Computed values

TASK run on interstitial H near the interface of orthorhombic Hf0.5Zr0.5O2(100) on amorphous Al2O3, 5.4 Å into the amorphous Al2O3 from interface 2, bonded to 1 O at charge +1, bonded to 2 Al at charge -1 (remark: one site in one model; one charge is only metastable; the same calculation in HSE06 missed its lab check) finished: transition level above valence band of orthorhombic Hf0.5Zr0.5O2 (+1/0) = 5.28 eV